First-principles data

CuAu-I ordered InGaAs2 (P-4m2), Te on As's site next to a vacancy of As, In and Ga in alternate (001) planes (the real alloy is mostly random), charge 0, atom: In with 1 Ga at 2.71 Å, 2 As at 2.80 to 2.82 Å, 1 In at 2.94 Å and 1 Te at 3.43 Å, part of the defect by r²SCAN => Bader charge of In (ground state) 0.43 e, change in the Bader charge of In (from the perfect crystal) -0.28 e
NiSi2 (No. 225), In-for-Si substitution by r²SCAN => Bader charge of In 0.59 e, magnetic moment of In 0 μB, relaxation volume 8.7 Å³, shortest In-Ni distance 2.48 Å, shortest In-Si distance 2.74 Å
bare Cu(111), In atom (bonded to 3 Cu of the surface) of reacted InI3 (split into In (on Cu) and 3 × I (on Cu)), coverage 1.14 per nm² by r2SCAN on r2SCAN+rVV10 geometries (remark: other products may be lower) => Bader charge of In (ground state) 0.50 e, Bader charge of In (with the core hole, counting its charge) 0.55 e, adsorbate's gain of Bader electrons with the core hole (which overstates the charge transfer) 0.93
In on Ru's site in amorphous Ru50Ti50, mean over sites by r²SCAN (remark: a learned potential made the glass) => Bader charge of In -0.39 e, Bader volume of In 19.4 Å³, magnetic moment of In 0 μB, distance from In to its nearest atom 2.65 Å